{"formula": "Pb3Sn3SeTe5", "sg": "P2/m", "xc": "r²SCAN", "remark": "doubtful: the gap is so narrow that the bands may be crossed or inverted", "calculated energy band gap [eV]": 0.0}